{"compound": "ordered LaSe0.75S0.25", "space_group": "Pm-3m, cubic", "method": "r²SCAN", "remark": "doubtful", "density of states N(E) averaged over approximately EF ± 0.2 eV [states/eV per atom]": 0.601}
{"compound": "ordered WSe0.5Te1.5", "space_group": "P3m1, trigonal", "method": "PBE+D3(BJ)", "remark": "without LO-TO splitting", "highest Γ-point phonon frequency [cm-1]": 274}
{"compound": "Mo3ZrC2N2", "space_group": "P-3m1, trigonal", "system": "(11-20)-plane biaxial strain: +3%", "method": "PET-OMAD-S (machine-learned potential)", "atomic volume [Å³ per atom]": 11}
{"compound": "ReMoS4", "system": "two-dimensional (2D) nanosheet, in-plane strain: +0.8%, biaxial", "method": "WC", "density of states N(E) averaged over approximately EF ± 0.2 eV [states/eV per atom]": 0.577}
{"compound": "ordered ScAl0.5Ga0.5O3", "space_group": "R3, rhombohedral", "method": "SevenNet-l3i5 (machine-learned potential)", "atomic volume [Å³ per atom]": 11}
{"compound": "Mn2PCl", "space_group": "R-3m, rhombohedral", "method": "SevenNet-0 (machine-learned potential)", "remark": "not the ground state", "compression modulus [GPa]": 63}
{"compound": "K3RbSeTe4", "space_group": "Imm2", "system": "-1% biaxial strain in the (001) plane", "method": "GGA-PBE", "calculated Eg (direct) [eV]": 0.926}
{"compound": "φ-In2Ag", "space_group": "I4/mcm, tetragonal", "system": "(100)-plane biaxial strain: +3.6%", "method": "GGA-PBE", "remark": "doubtful", "strain energy per atom [meV/atom]": 12.05}
{"compound": "Ni2Cu3", "space_group": "C2/m", "system": "-2% biaxial strain in the (001) plane", "method": "GGA-PBE", "strain energy per atom [meV/atom]": 7.553, "mean biaxial stress (tension positive) [GPa]": -5.069}
{"compound": "NiCoMo2P2", "space_group": "P-62m, hexagonal", "system": "at 3 GPa", "method": "GGA-PBE", "density of states N(E) averaged over approximately EF ± 0.4 eV [states/eV per atom]": 0.626}
{"compound": "ordered InAs0.25P0.75", "space_group": "Cm, monoclinic", "system": "Cm ordering, 46% unlike pairs", "method": "GGA-PBE", "total energy minus that of the Cm configuration in which 42% of pairs are unlike [meV/atom]": -0.864}
{"compound": "Zn3Cd3S5Se", "space_group": "P3m1, trigonal", "system": "+3% strain along the [11-20] axis, no transverse cell relaxation", "method": "GGA-PBEsol", "mean nearest-neighbor separation [Å]": 2.398, "shortest Zn nearest-neighbour distance [Å]": 2.322, "maximum first-shell Zn–neighbour separation r_max [Å]": 2.474}
{"compound": "ZnMg2O3", "space_group": "P-3m1, trigonal", "method": "GGA-PBE", "atomic volume [Å³ per atom]": 10}
{"compound": "BiNaTe2", "space_group": "R3m, rhombohedral", "method": "GGA-PBEsol", "average electron effective mass [m₀]": 0.36}
{"compound": "AlSc2YN4", "space_group": "Pm, monoclinic", "method": "GGA-PBEsol", "atomic volume [Å³ per atom]": 13}
{"compound": "AlIn5N6", "space_group": "R3, rhombohedral", "system": "(0001)-plane biaxial strain: -3.6%", "method": "GGA-PBE", "remark": "doubtful", "strain energy per atom [meV/atom]": 34.51}
{"compound": "PbLa3", "space_group": "Pm-3m, cubic", "method": "DFT-LDA", "compression modulus [GPa]": 48}
{"compound": "zinc thioindate", "system": "two-dimensional (2D) nanosheet, in-plane strain: -1.2%, biaxial", "method": "GGA-PBE", "strain energy per atom [meV/atom]": 3.471, "mean normal membrane stress (tension positive) [N/m]": -2.146}
{"compound": "stannic selenide", "system": "two-dimensional (2D) nanosheet", "method": "GGA-PBEsol", "mean nearest-neighbor separation [Å]": 2.707, "out-of-plane distance between the outermost atoms [Å]": 3.174, "unit cell dimension a [Å]": 3.797, "average of the 6 shortest interatomic distances from the Sn site [Å]": 2.707}
{"compound": "ordered CdS0.25Se0.5Te0.25", "space_group": "P3m1, trigonal", "system": "(0001)-plane biaxial strain: -1.5%", "method": "Stillinger-Weber (force field)", "strain energy per atom [meV/atom]": 4.157, "mean biaxial stress (tension positive) [GPa]": -1.600}
{"compound": "titanium(IV) oxide", "space_group": "P6_222, hexagonal", "experimental value": "TiO2 (phase not stated): band gap 3.3 eV", "method": "HSE03", "calculated band gap [eV]": 4.8}
{"compound": "Ta2SiTe2", "system": "two-dimensional (2D) nanosheet", "method": "DFT-LDA", "density of states N(E) averaged over approximately EF ± 0.2 eV [states/eV per atom]": 0.286}
{"compound": "In2Sc2YN5", "space_group": "R3m, rhombohedral", "method": "RPBE", "calculated Eg (direct) [eV]": 1.795}
{"compound": "iron arsenide sulfide", "space_group": "P2_1/c, monoclinic", "system": "[100]–[010] shear strain: +2.25%", "method": "WC", "remark": "doubtful", "average electron effective mass [m₀]": 2.93}
{"compound": "MnCrTe2", "space_group": "P-3m1, trigonal", "method": "GGA-PBEsol", "density of states N(E) averaged over approximately EF ± 0.2 eV [states/eV per atom]": 0.645, "average electron speed at the Fermi level [10⁵ m/s]": 3.007, "spin polarisation in the vicinity of the Fermi level [%]": -4.98, "maximum site-projected spin moment [μB]": 3.452, "relative energy E_rel (reference: Pmma structure) [meV/atom]": -3.15}
{"compound": "PbSrPBr", "system": "two-dimensional (2D) nanosheet, using the SrPbPI cell parameters", "method": "GGA-PBEsol", "remark": "doubtful", "ionization energy [eV]": 6.0}
{"compound": "ordered Ba0.5Ca0.5ZrO3", "space_group": "P4/mmm, tetragonal", "system": "at 5 GPa", "method": "HSE06@PBE", "calculated Eg (direct) [eV]": 5.497}
{"compound": "AlGa2N3", "space_group": "P3m1, trigonal", "system": "at 3 GPa", "method": "GGA-PBEsol", "orientationally averaged effective hole mass (harmonic average) [m₀]": 0.614}
{"compound": "In3As2Sb", "space_group": "I-4m2, tetragonal", "method": "PET-OMAD-S (machine-learned potential)", "atomic volume [Å³ per atom]": 30}
{"compound": "monoclinic tungsten(IV) oxide", "system": "using the HfO2 cell parameters", "method": "GGA-PBEsol", "density of states N(E) averaged over approximately EF ± 0.4 eV [states/eV per atom]": 0.729}
{"compound": "ordered Ba0.5Sr0.5HfO3", "space_group": "P4/mmm, tetragonal", "system": "uniaxial strain ε = -1% along [110]", "method": "GGA-PBE", "remark": "doubtful: the cells may differ in a second way, such as a distortion that only some of them made, so their differences needn't come from the stated change", "unit cell dimension a [Å]": 5.881, "c [Å]": 4.195, "ρ_calc [g cm⁻³]": 7.758, "mean nearest-neighbor separation [Å]": 2.231, "shortest Sr nearest-neighbour distance [Å]": 2.767, "maximum first-shell Sr–neighbour separation r_max [Å]": 3.118}
{"compound": "ordered MgSn0.5Si0.5N2", "space_group": "Aem2, orthorhombic", "method": "GGA-PBEsol", "configurational energy (I-4 ordering taken as zero) [meV/atom]": 41.09}